First-principles data

Task: estimate the r2SCAN result for polar orthorhombic HfO₂ with Si substituting for 6.25% of the cations ((111)-oriented film, ε = -2% (biaxial), one Hf₃₀Si₂O₆₄ special quasirandom structure, monodomain, x1 along the long cell axis, x3 along P referenced to fluorite) (remark: not checked against measurements).
Answer: piezoelectric constant e33 -2.07 C/m², piezoelectric constant e31 -2.45 C/m², piezoelectric constant e32 -1.83 C/m², piezoelectric constant e15 -0.50 C/m² and piezoelectric constant e24 0.81 C/m²

Q: What does r2SCAN give for the carbon-aluminum pair (C_O–Al_Si) in α-quartz SiO₂ (charge +3, C1 symmetry, local vibrational mode: the only one, mainly a stretch of O-C) (remark: its lab check passed, but had no case like this; the structure may be metastable in r2SCAN)?
A: The harmonic wavenumber is 2340 cm-1, the harmonic wavenumber (¹³C in place of ¹²C at the defect's C) is 2286 cm-1 and the harmonic wavenumber (¹⁸O in place of ¹⁶O at an O 1.12 Å from the defect's C) is 2286 cm-1.